| Formula | Space group | Method | Bulk modulus K [GPa] |
|---|---|---|---|
| YCaAgF6 | P3 | DFT (r2SCAN) | 96 |
| ordered Ti2Mg0.25Cd0.75 | C2/m | DFT (r2SCAN) | 93 |